Calculations on the band of the Si-O stretch of OH bonded to Hf and Si (one mode per cell) at the reacting site after the step O-H* + Hf(OEt)4 → O-Hf(OEt)3* + EtOH on α-cristobalite SiO2(101) with 4.9 single silanols per nm² (1.6 nm² cell) with PBEsol (remark: not checked against measurements; the product may have lower forms; rough, from few k-points) yield an infrared intensity (per cell, summed over both in-plane directions) of 190 km/mol.